Calculated properties

Na6AsPS8 in Pm / HSE06 hybrid DFT (remark: doubtful: it includes the strain energy of another functional's geometry) / excess enthalpy over a mechanical mixture of Pmn21 Na3AsS4 and Pmn21 Na3PS4: 0.382 meV/atom